DFT results

clean ruthenium (0001) surface, reaction [C4H9S]* + Ru(EtCp)(dmpd) → dmpd* + [C4H9S]Ru(EtCp) (Ru(EtCp)(dmpd) = (2,4-dimethylpentadienyl)(ethylcyclopentadienyl)ruthenium) at a full inhibitor layer of butanethiol (bound by BuSH → C4H9S* + ½ H2; 5.7 per nm²), less one molecule per cell,, 1.57 nm² surface unit cell
functional: rev-vdW-DF2//r2SCAN+rVV10
remark: not checked against measurements; the separated products may be too high
energy of the separated products relative to the separated reactants: 3.38 eV

gaseous CuCp(CNMe), name: (cyclopentadienyl)(methyl isocyanide)copper
functional: ωB97M-V without VV10//ωB97X-D3(BJ)
molecular dipole moment: 6.89 D

an O vacancy in amorphous InGaZnO4 (cooled at 3 K/ps), 168-atom sample no. 4
functional: HISS
remark: a learned potential made the glass; not checked against measurements
E$_{CBM}$ − ε(+2/0), each charge state in its own ground-state site: -0.15 eV

fluorinated anatase TiO2(101), with 5.2 terminal F and 5.2 bridging F per nm², etch step *TiF2 + HF(g) → *TiF2-F + H (on 1 F) (HF splitting its H-F bond), 1.16 nm² cell
functional: rev-vdW-DF2//r2SCAN+rVV10
remark: not checked against measurements; other bonds change too; the product isn't quite the equation's
reaction energy ΔE$_{r}$ (product relative to isolated reactants): -0.15 eV

AlN(10$\bar{1}$0) passivated with one NH$_{2}$ group on every outermost Al and one H atom on every outermost N, band of the antisymmetric N-H stretch of weakly hydrogen-bonded NH2 bonded to Al (6 modes per cell) at the reacting site before the step N-H* + MoO2Cl2 → N-MoO2Cl* + HCl, 0.9 nm² supercell
functional: r2SCAN+rVV10
harmonic freq. (intensity-weighted avg.): 3554 cm^-1
harmonic vibrational frequency upon H-to-D isotopic substitution: 2612 cm^-1

cubic ScRh$_{3}$ [Pm$\bar{3}$m, no. 221], r2SCAN-optimized geometry
functional: HSE06 + Boltzmann transport with a constant mean free path
remark: the same calculation in r2SCAN missed its lab check; the mean Hall coefficient's sign depends on the scattering that is assumed
n$_{H}$(295 K) from the magnitude of the mean Hall coefficient: 55.2 ×10²² cm⁻³
μ$_{Hall}$/ℓ (T = 295 K, MFP ℓ in nm): 0.144 cm²/Vs

gas-phase reaction BHMe2 → BHMe + Me
functional: ωB97M-V//PBE0-D3(BJ)
remark: not checked against measurements
bond dissociation enthalpy (BDE) at 298 K: 444.6 kJ/mol
Δ$_{r}$G (298 K, 1 bar): 399 kJ/mol
Δ$_{r}$G (500 K, 1 bar): 366 kJ/mol
Δ$_{r}$G (700 K, 1 bar): 333 kJ/mol

BN [P63mc], inclusion of four cubically stacked layers on (0001), both faces together, repeated every 55 Å
functional: TASK on r2SCAN geometries
remark: not checked against measurements
calculated band gap reduction: 0.538 eV
VBM shift relative to the perfect crystal: 0.024 eV
CBM shift relative to the perfect crystal: -0.514 eV

one Ar atom on free-standing monolayer 1H-MoS2 with one Mo vacancy
functional: r2SCAN+rVV10
ZPE correction (permeation TS minus free-gas reference): 0.027 eV

reaction MoOCl$_{4}$* + B* → MoOCl$_{3}$* + BCl* on the Mo(321) surface
functional: r2SCAN+rVV10//rev-vdW-DF2
remark: this method puts whole depositions too far uphill
reaction energy with each species adsorbed separately: -0.90 eV

CH$_{4}$ over fluorinated c-Y$_{2}$O$_{3}$(111) (bixbyite, 3.1 F_br per nm²), molecularly adsorbed at 0.52 per nm²
functional: r2SCAN+rVV10
remark: not checked against measurements
energy of adsorption, negative when adsorption is favorable: -0.31 eV

tetragonal HfSiO$_{4}$ [I4$_{1}$/amd, no. 141], complex of interstitial H and a B substitutional on Si, lowest-energy configuration for each charge state
functional: HSE06 hybrid DFT
remark: the supercell may bias an open shell's anisotropy; not checked against measurements
ε(+1/0) − E$_{VBM}$ at ΔV/V = -1.5% (hydrostatic): 0.628 eV
ε(+1/0) − E$_{VBM}$ at ΔV/V = +1.5% (hydrostatic): 0.587 eV
CTL (+1/0) referenced to the valence band edge, -2% in-plane biaxial strain on (001): 0.613 eV
CTL (+1/0) referenced to the valence band edge, +2% in-plane biaxial strain on (001): 0.598 eV
ε(+1/0) − E$_{VBM}$ for the lowest-energy orientation under [100] uniaxial stress at -1% strain: 0.637 eV
ε(+1/0) − E$_{VBM}$ for the lowest-energy orientation under [100] uniaxial stress at +1% strain: 0.635 eV

reaction Ti(CH3)2(Cp)* → Ti(CH3)2* + (Cp)* on Al-terminated Al3Ti(110)
functional: RPBE//rev-vdW-DF2
remark: this method puts whole depositions too far uphill
reaction energy with each species adsorbed separately: 0.47 eV

H-Si(100) surface (2×1, 1 H on each dimer atom), etch step (*Si)2(*SiH)CH + HCl(g) → (*Si)2CH2 + *SiHCl (HCl breaking the C-Si dimer bond; C in place of the reacting Si atom), 1.18 nm² supercell
functional: transition-state theory on r2SCAN+rVV10
remark: this method missed its lab check on barriers
log10 of the forward rate per vacant site (s⁻¹) from the gas at a reactant partial pressure of 1 Torr and 25 °C: -21.1
log10 of the forward rate per vacant site (s⁻¹) from the gas at a reactant partial pressure of 1 Torr and 250 °C: -10.7
log10 of the forward rate per vacant site (s⁻¹) from the gas at a reactant partial pressure of 1 Torr and 600 °C: -5.0
common logarithm of the rate coefficient in s⁻¹ for crossing the barrier from the adsorbed state at 25 °C: -15.5
common logarithm of the rate coefficient in s⁻¹ for crossing the barrier from the adsorbed state at 250 °C: -3.6

beta-Si$_{3}$N$_{4}$, Cr substitutional on Si, charge -2, spin 2, about Cs symmetry, nucleus: Cr with 4 N at 1.94 to 2.00 Å, part of the defect and with the most spin
functional: DD-PBE0 on HSE06 geometries
remark: not checked against measurements; the sign means little, as η is near 1
⁵³Cr quadrupole coupling constant: 37.5 MHz

amorphous In-Ga-Zn oxide (In:Ga:Zn = 5:1:3), O atom (bonded to 2 In and 2 Zn at 1.93 to 2.26 Å), defect-free, quenched sample 4
functional: r2SCAN meta-GGA
remark: such values missed their lab check; a learned potential made the glass
C_Q(¹⁷O): -1.93 MHz
quadrupolar asymmetry: 0.76

gas-phase dissociative electron attachment e⁻ + BH2(tBu) → BH2⁻ + tBu
functional: ωB97M-V//ωB97X-D3(BJ)
remark: not checked against measurements; a ground state's spin is unsure
reaction threshold energy from thermochemistry at 0 K: 3.85 eV

α-quartz SiO2 [P3221], Fe on Si's site, charge -1, spin 5/2, about C2 symmetry, nucleus: Fe with 4 O at 1.83 to 1.84 Å, part of the defect and with the most spin
functional: HSE06 hybrid DFT
remark: transition-metal guests' couplings missed their lab check; the orbital term is left out, and may be large
isotropic ⁵⁷Fe hyperfine coupling constant A$_{iso}$: -19.6 MHz
⁵⁷Fe dipolar hyperfine parameter A$_{dip}$ (A∥ = A$_{iso}$ + 2A_dip): -0.07 MHz

monoclinic ordered Hf$_{0.5}$Zr$_{0.5}$O$_{2}$ [P2$_{1}$, no. 4], Na substitutional on Zr, ordered alloy, elemental reference states for all atomic chemical potentials
functional: rev-vdW-DF2 with HSE06 band edges
remark: not checked against measurements
formation energy ΔE$_{f}$ with the Fermi level at the center of the bandgap: 6.51 eV
preferred defect charge q with the electron chemical potential at mid-gap: -3 e

aqueous equilibrium [Y(H2O)8]³⁺ + HPO4²⁻ ⇌ [Y(HPO4)(H2O)8]⁺, ligand, in any protonation state: phosphate
functional: r2SCAN-D4/SMD//B3LYP-D4 with no outer waters
remark: the same calculation in ωB97M-V/SMD missed its lab check; the method's mean absolute error on like measurements is 8.8 log units
log10 of the complex formation constant at 25 °C: 14.3

reaction (MeCp)* → cyclo[C(CH2)CHCHCHCH]* + H* on Ir(211)
functional: harmonic transition-state theory on RPBE//rev-vdW-DF2
log₁₀ of the forward rate constant k$_{f}$ (s⁻¹) at 200 °C: 7.9
log₁₀ of the forward rate constant k$_{f}$ (s⁻¹) at 300 °C: 8.9
log₁₀ of the forward rate constant k$_{f}$ (s⁻¹) at 400 °C: 9.6
log10 of the reverse rate coefficient in s⁻¹ per surface site at 300 °C, for unit coverages of the reacting species: 5.7

an SnS-type monolayer of SnTe, relaxed from a polar start
functional: DFT (PBEsol)
remark: not checked against measurements; it has no polar well
armchair lattice parameter a$_{ac}$: 4.473 Å
lattice parameter in the zigzag direction: 4.473 Å
vertical distance between the topmost and bottommost atoms: 3.15 Å
polar displacement of the metal atoms along the armchair direction: 0.000 Å

thiophene adsorbed on hydroxylated α-Al2O3(0001), with 15.3 bridging OH per nm², molecularly adsorbed at 0.73 per nm²
functional: r2SCAN+rVV10
Bader charge on the adsorbate (net, positive for electron loss): 0.03 e
shift in the local vacuum level above the surface upon adsorption: -0.02 eV

gaseous C6F5, name: pentafluorophenyl radical
functional: ωB97M-V//ωB97X-D3(BJ)
remark: spin-contaminated
proportion of C 2p character in the vertically ionised molecular orbital: 72 %
proportion of F 2p character in the vertically ionised molecular orbital: 24 %
vacated-MO fraction outside the free atoms' occupied AO shells (vertical ionization): 5 %
r$_{rms}$ (ionized orbital, vertical ionization): 1.9 Å